Calculated properties

Q: What does DFT (r2SCAN) give for a neutral vacant O site (VO) (site 2 of 2) in 6H-BaFeO$_3$ in P6$_3$/mmc (30 atoms per supercell)?
A: The density of states within about 0.4 eV of the Fermi level is 0.196 states/eV per atom, the spin polarisation near the Fermi level is -88.48 %, the net spin moment of the cell is 20 μB and the largest spin moment on one atom is 3.763 μB.

Q: What does DFT (PBEsol) give for a neutral vacant Nb site (VNb) (next to 2 Nb and 6 Ta) in orthorhombic ordered Ta$_{0.8125}$Nb$_{0.1875}$ in Amm2 (32 atoms per supercell) (remark: doubtful)?
A: The density of states within about 0.4 eV of the Fermi level is 1.224 states/eV per atom.

Q: What does LAK give for Ti7Cu3Al4 in P4mm?
A: The density of states within about 0.4 eV of the Fermi level is 0.869 states/eV per atom.

Task: estimate the DFT (PBEsol) result for a neutral vacant Ge site (VGe) (site 3 of 5) in monoclinic ordered Sn$_{0.25}$Ge$_{0.75}$ in C2 (36 atoms per supercell) (remark: doubtful: it relaxed to a cell whose proportions differ from the given one's by over 8%).
Answer: density of states within about 0.4 eV of the Fermi level 0.230 states/eV per atom

Task: estimate the DFT (LDA) result for monoclinic Ag$_3$La$_3$Zn$_8$ in C2/m.
Answer: density of states within about 0.4 eV of the Fermi level 0.566 states/eV per atom

Task: estimate the DFT (LDA) result for a neutral vacant Cu site (VCu) (8-fold site) in tetragonal Cu$_3$La$_2$MgZn$_4$ in P$\bar{4}$m2 (30 atoms per supercell) (remark: doubtful: the cells may differ in a second way, such as a distortion that only some of them made, so their differences needn't come from the stated change).
Answer: density of states within about 0.4 eV of the Fermi level 0.698 states/eV per atom

Q: What does DFT (PBEsol) give for a neutral Rh antisite on the Zn site (RhZn) (next to 4 Rh and 8 Zn) in monoclinic Cu$_2$RhZn$_5$ in C2/m (32 atoms per supercell)?
A: The density of states within about 0.4 eV of the Fermi level is 0.291 states/eV per atom.

Q: What does DFT (PBEsol) give for Sn substituting for Ga in Sc3RuGa2Al3 in P31m (1 in 6)?
A: The density of states within about 0.4 eV of the Fermi level is 0.510 states/eV per atom.

Task: estimate the hybrid DFT (HSE06) result for a Sn-for-Cr substitution (SnCr) in tetragonal CrNNb in P4/nmm (site fraction 1/8).
Answer: density of states within about 0.4 eV of the Fermi level 0.270 states/eV per atom

Task: estimate the HISS result for hexagonal AlCCrHf in P$\bar{6}$m2.
Answer: density of states within about 0.4 eV of the Fermi level 0.240 states/eV per atom, spin polarisation near the Fermi level -16.91 % and largest spin moment on one atom 2.489 μB

Task: estimate the DFT (r2SCAN) result for a N-for-S substitution (NS) (next to 2 Mo and 1 Ta) in a sheet of MoS$_2$Se$_2$Ta (site fraction 1/12).
Answer: density of states within about 0.4 eV of the Fermi level 0.467 states/eV per atom

Task: estimate the DFT (r2SCAN) result for a neutral Nb-on-Al antisite in YNb2Al4 in I4/mmm (28-atom cell) (remark: doubtful: the average over energy may be far from the value at the Fermi level itself, and can even change the other way).
Answer: density of states within about 0.4 eV of the Fermi level 0.577 states/eV per atom

Q: What does DFT (r2SCAN) give for a neutral Rh interstitial (Rh$_{i}$) in tetragonal Ga$_6$RhSr in P4/mmm (32 atoms per supercell)?
A: The density of states within about 0.4 eV of the Fermi level is 0.347 states/eV per atom.

Task: estimate the rMS-RPBEl result for a neutral C-on-Si antisite in V4AuSiC2 in P-6m2 (32-atom cell).
Answer: density of states within about 0.4 eV of the Fermi level 0.655 states/eV per atom

Q: What does DFT (LDA) give for B20 NiSi in P213?
A: The density of states within about 0.4 eV of the Fermi level is 0.338 states/eV per atom.

Q: What does DFT (PBEsol) give for tetragonal INU in P4/nmm (remark: doubtful)?
A: The density of states within about 0.4 eV of the Fermi level is 1.446 states/eV per atom and the spin polarisation near the Fermi level is 93.30 %.